Simulation summary

r2SCAN ΔSCF on r2SCAN+rVV10 geometries run on hydroxylated α-cristobalite SiO2(101) (single silanols, 4.9 OH/nm²), O atom (in a molecule with no bond to the surface; bonded to H and C; accepting 2 H bonds from O, donating an H bond to O) of intact adsorbed tBuOH, θ = 0.61 nm⁻² (remark: its lab check passed, but had no case like this) finished: O 1s core ionization energy (relative to the vacuum level of the surface with no adsorbate, calibrated using one experimental peak) = 538.44 eV, O 1s relative binding energy (substrate line set to zero) = 0.47 eV, O 1s BE shift from the substrate line (initial-state part only) = 0.44 eV, core-hole screening contribution to the O 1s BE shift relative to the substrate signal = 0.03 eV
HSE06 ΔSCF on r2SCAN+rVV10 geometries run on hydroxylated monoclinic HfO2(-111), with 2.3 terminal OH and 2.3 bridging OH per nm², surface O atom (bonded to 2 Hf, and to Al of the adsorbate; 0.7 Å below the adsorbate-free surface's top heavy atom) beside the adsorbed product of the step O-H* + AlMe3 → O-AlMe2* + CH4, coverage 0.76 per nm² (remark: its lab check passed, but had no case like this; the product may have lower forms) finished: O 1s core ionization energy (relative to the vacuum level of the surface with no adsorbate, calibrated using one experimental peak) = 535.15 eV, O 1s relative binding energy (substrate line set to zero) = -0.04 eV
r2SCAN ΔSCF on r2SCAN+rVV10 geometries run on bare α-Al2O3(0001), surface O atom (bonded to 5 Al; 2.2 Å below the adsorbate-free surface's top heavy atom; one of 2 alike) beside intact adsorbed SnCl4, coverage 0.73 per nm² (remark: its lab check passed, but had no case like this; partly dissociated, with a bond stretched by over 18%; at best metastable, as a reacted form is lower) finished: O 1s core ionization energy (relative to the vacuum level of the surface with no adsorbate, calibrated using one experimental peak) = 535.73 eV, O 1s relative binding energy (substrate line set to zero) = 0.39 eV, O 1s BE shift from the substrate line (initial-state part only) = 0.45 eV, core-hole screening contribution to the O 1s BE shift relative to the substrate signal = -0.06 eV